Computed values

When monoclinic YSc5Sb6 in C2/m is calculated with HSE, the theoretical electronic band gap Eg with SOC included is 0.00 eV.
We ran r²SCAN on TbNi4As2 in P42/mnm and found that its lightness (L*) is 74, its CIELAB a* is 3, its colour coordinate b* is 5 and its chroma C* is 6.
We ran r²SCAN+U+rVV10 on Ni(CH3O2N2)2·2H2O in C2/c and found that its electron effective mass m* is 32.00 m0.
When triclinic CsHg2AuCl8 in P-1 is calculated with r²SCAN+rVV10, the 5p orbital population per Cs atom (occupied states) is 6.0, the occupied Cs 5p band center relative to the valence band maximum is -6.34 eV, the 5d orbital population per Hg atom (occupied states) is 9.9, the occupied Hg 5d band center relative to the valence band maximum is -5.43 eV, the 5d orbital population per Au atom (occupied states) is 9.0 and the occupied Au 5d band center relative to the valence band maximum is -3.53 eV.
When cubic Ba2LaIrO6 in Fm-3m is calculated with r²SCAN, the barium 5d density of states at the Fermi energy per eV per barium atom is 0.070, the lanthanum 5d density of states at the Fermi energy per eV per lanthanum atom is 0.13, the lanthanum 4f density of states at the Fermi energy per eV per lanthanum atom is 0.044, the iridium 5d density of states at the Fermi energy per eV per iridium atom is 1.80 and the oxygen 2p density of states at the Fermi energy per eV per oxygen atom is 0.17.
We ran r²SCAN on orthorhombic WRh6Zn5 in Cmmm and found that its free-carrier plasma energy without interband screening is 3.44 eV, its lowest unscreened intraband plasma energy over electric-field directions is 3.13 eV, its first (lowest) plasmon energy is 14.35 eV, its solar absorptance αs (opaque) is 43 %, its daylight transmission at 10 nm thickness is 16 % and its hyperbolic bandwidth is 0.00 eV.
We ran r²SCAN on monoclinic Li4PaS4 in C2/m and found that its net magnetization is 0.00 Bohr magnetons per atom.
We ran r²SCAN+U on trigonal NiPdIrO6 in P-31c and found that its 2p orbital population per O atom (occupied states) is 4.8 and its occupied O 2p band center relative to the valence band maximum is -3.70 eV.
When Cu2MgBr4 in I-42m is calculated with r²SCAN+rVV10, the nearest-neighbour Cu–Br distance is 2.44 Å and the nearest-neighbour Mg–Br distance is 2.51 Å.
We ran r²SCAN+rVV10 on orthorhombic K2Pa2S5 in Cmce and found that its Pa spin moment magnitude (with SOC) is 0.71 μB and its total ms (with SOC) is 1.85 μB per formula unit.
When triclinic C14H28N4O18S2V2 in P-1 is calculated with r²SCAN+rVV10, the mean V spin moment together with the spin it induces in its surroundings is 1 μB.
We ran r²SCAN on tetragonal K2SeCl2F4 in I4/mmm and found that its convex hull distance ΔE_hull is 73 meV atom⁻¹, its cohesive energy (E_coh) is 3.13 eV/atom and its ρ_calc is 2.82 g cm⁻³.
We ran r²SCAN on SrIn3 in Cmcm and found that its E_form is -0.44 eV/atom.
We ran r²SCAN on Sr3RhO6 in C2/m and found that its Bader volume averaged over Sr sites is 16.8 Å³, its Bader volume averaged over Rh sites is 9.5 Å³ and its Bader volume averaged over O sites is 14.4 Å³.
When Ca3Al4Si6 in P-3m1 is calculated with r²SCAN, the free-carrier plasma energy without interband screening is 2.25 eV, the lowest unscreened intraband plasma energy over electric-field directions is 0.41 eV, the first (lowest) plasmon energy is 14.68 eV, the solar absorptance αs (opaque) is 59 %, the daylight transmission at 10 nm thickness is 29 % and the hyperbolic bandwidth is 0.23 eV.
We ran r²SCAN on orthorhombic Hf2ZrPd3 in Cmmm and found that its ρ_calc is 11.6 g cm⁻³.